Ta₃Nb₅P₈ (Amm2), Ti-for-Nb substitution (site 3 of 4), 1-in-10 replacement by r2SCAN -> a 3.330 angstrom, cell length b 6.657 angstrom, c 22.91 angstrom, mean dopant-site bond length (CN = 6) 2.519 angstrom, lattice volume change on a per-atom basis -0.227 %
Al8AsSb7 (P3m1), Se substituting for Sb (site 2 of 7), 1 in 21 by r2SCAN -> a 4.313 angstrom, c 28.27 angstrom, mean dopant-site bond length (CN = 4) 2.591 angstrom, lattice volume change on a per-atom basis -0.512 %
gupeiite (Fe₃Si) by PBEsol -> a 5.528 angstrom [experiment: a = 5.65 Å (D0_3, powder XRD)]
Mg₅Pt₆Al (Immm) by r2SCAN -> a 4.176 angstrom, cell length b 6.980 angstrom, c 12.52 angstrom, mass per unit volume 12.00 g/cm^3, ⟨d_NN⟩ 2.680 angstrom, closest atom–atom distance 2.643 angstrom
orthorhombic EuF₃, Ti-for-Eu substitution, 12.5% Ti-doped by PBEsol -> a 6.322 angstrom, cell length b 6.928 angstrom, c 4.599 angstrom, mean dopant-site bond length (CN = 9) 2.150 angstrom, lattice volume change on a per-atom basis 0.299 %
Ba₃HfTi₂O₉ (P3̄m1), vanadium-for-Ti substitution, 1-in-4 replacement by r2SCAN -> a 5.714 angstrom, c 7.014 angstrom, lattice volume change on a per-atom basis -0.729 %
Cu₂InGaSe₄ (I4̄2m), Zn-for-Ga substitution, 1-in-4 replacement by r2SCAN -> a 5.694 angstrom, c 11.41 angstrom, mean dopant-site bond length (CN = 4) 2.448 angstrom, lattice volume change on a per-atom basis -0.143 %
BaInAlTe₄ (P4/nbm) by HSE06 -> a 8.685 angstrom, c 7.038 angstrom, mass per unit volume 4.939 g/cm^3, ⟨d_NN⟩ 2.806 angstrom, average distance between Ba and its 8 nearest neighbours 3.618 angstrom
Nb₂VRh (P4₂/mmc), W-for-vanadium substitution, 1-in-8 replacement by r2SCAN -> a 5.053 angstrom, c 5.007 angstrom, mean dopant-site bond length (CN = 14) 2.938 angstrom, lattice volume change on a per-atom basis 0.367 %
MgHg₂STe₂ (Cm) by r2SCAN -> a 14.75 angstrom, cell length b 4.489 angstrom, c 6.245 angstrom
pyrite-type SiN₂, Ni-for-N substitution, 1-in-32 replacement by r2SCAN -> a 4.483 angstrom, average distance from the impurity site to its closest neighbour 1.747 angstrom, lattice volume change on a per-atom basis 2.928 %
Sc₃RuGa₃Ge₂ (P31m), Lu-for-Sc substitution, 1-in-9 replacement by r2SCAN -> a 6.682 angstrom, c 4.071 angstrom, mean dopant-site bond length (CN = 15) 3.147 angstrom, lattice volume change on a per-atom basis 0.824 %
Y₂Zn₂In (P4/mbm) by r2SCAN -> a 7.205 angstrom, c 4.368 angstrom
ZrBi (P4/nmm) by r2SCAN -> a 4.002 angstrom, c 6.460 angstrom, mass per unit volume 9.636 g/cm^3, ⟨d_NN⟩ 3.018 angstrom, closest atom–atom distance 3.018 angstrom
InGa₃Se₃S (Pm) by r2SCAN+D3(BJ) -> a 6.538 angstrom, cell length b 3.771 angstrom, c 8.409 angstrom, mass per unit volume 4.933 g/cm^3, ⟨d_NN⟩ 2.431 angstrom, angle between the a and c axes of the conventional cell 105.7 °
Cs₂SiF₆ (Fm3̄m), In-for-Si substitution, 1-in-4 replacement by r2SCAN -> a 8.954 angstrom, mean dopant-site bond length (CN = 6) 2.049 angstrom, lattice volume change on a per-atom basis 2.344 %
Y₄RuIr (C2/c), Au-for-Ir substitution, 1-in-4 replacement by r2SCAN -> a 8.992 angstrom, cell length b 13.01 angstrom, c 6.365 angstrom, mean dopant-site bond length (CN = 8) 3.063 angstrom, lattice volume change on a per-atom basis 1.366 %
RhCo₄Al₅ (P4/mmm), Cu-for-Rh substitution, 1-in-4 replacement by r2SCAN -> a 2.840 angstrom, c 14.45 angstrom, mean dopant-site bond length (CN = 14) 2.697 angstrom, lattice volume change on a per-atom basis -0.180 %
InGa₃Al₂N₆ (Pmm2), O-for-N substitution (site 4 of 4), 8.33% O-doped by r2SCAN -> a 3.211 angstrom, cell length b 9.710 angstrom, c 4.547 angstrom, mean dopant-site bond length (CN = 4) 2.012 angstrom, lattice volume change on a per-atom basis 1.353 %
Ra₂YOsO₆ (Fm3̄m) by r2SCAN (remark: not the ground state) -> a 8.461 angstrom
Sr2RuAgO6 (R3), Ba substituting for Sr (6-fold site), 1 in 8 by PBEsol -> a 5.788 angstrom, c 13.68 angstrom, mean dopant-site bond length (CN = 6) 2.678 angstrom, lattice volume change on a per-atom basis 1.023 %
CoNi₃Al₄ (Pmmm), Li-for-Ni substitution (site 2 of 2), 1-in-12 replacement by r2SCAN (remark: doubtful: the cells may be in different spin or electronic states, so their differences needn't come from the stated change) -> a 2.888 angstrom, lattice volume change on a per-atom basis 1.291 %
CaAl₂Te₄, thin (100)-oriented layer, film thickness ~12 Å, plane indexed on the ordered lattice by PBEsol -> a 6.656 angstrom, cell length b 7.968 angstrom, ⟨d_NN⟩ 2.722 angstrom, thickness between the outermost atoms 10.99 angstrom
Zr₂MoGe₂ (P4/mbm) by r2SCAN -> a 6.827 angstrom, c 3.832 angstrom
Ga4As3Bi (Amm2), Ge substituting for As (site 1 of 2), 8.33% Ge by r2SCAN -> a 4.100 angstrom, cell length b 8.269 angstrom, c 11.73 angstrom, mean dopant-site bond length (CN = 4) 2.450 angstrom, lattice volume change on a per-atom basis -0.367 %
Y₂RuNi (P4/mmm), Ta-for-Y substitution, 1-in-16 replacement by r2SCAN -> a 3.367 angstrom, c 6.745 angstrom, mean dopant-site bond length (CN = 8) 2.680 angstrom, lattice volume change on a per-atom basis -1.216 %
ZrTiAu6 (C2/m) by r2SCAN -> a 8.708 angstrom, cell length b 4.331 angstrom, c 8.621 angstrom
4H-ZnS, Sb-for-Zn substitution (site 2 of 2), 6.25% Sb-doped by r2SCAN -> a 3.824 angstrom, c 12.75 angstrom, mean dopant-site bond length (CN = 4) 2.694 angstrom, lattice volume change on a per-atom basis 3.196 %
Ti3Fe (C2/m) by r2SCAN -> a 5.350 angstrom, cell length b 8.912 angstrom, c 3.015 angstrom, mass per unit volume 5.577 g/cm^3, ⟨d_NN⟩ 2.522 angstrom, average distance between Fe and its 8 nearest neighbours 2.573 angstrom
Ge₆Si₃C (I4̄m2), Sn-for-C substitution, 1-in-5 replacement by r2SCAN -> a 3.849 angstrom, c 27.25 angstrom, mean dopant-site bond length (CN = 4) 2.655 angstrom, lattice volume change on a per-atom basis 2.939 %
Li₂ZnSnSe₄ (Pc), S-for-Se substitution (site 2 of 4), 1-in-16 replacement by HSE06 -> a 6.712 angstrom, cell length b 7.071 angstrom, c 10.70 angstrom, mean dopant-site bond length (CN = 4) 2.428 angstrom, lattice volume change on a per-atom basis -0.894 %
Zr₄NiP (P4/mcc), Pt-for-Ni substitution, 12.5% Pt-doped by r2SCAN -> a 6.471 angstrom, c 5.346 angstrom, mean dopant-site bond length (CN = 10) 2.788 angstrom, lattice volume change on a per-atom basis 0.577 %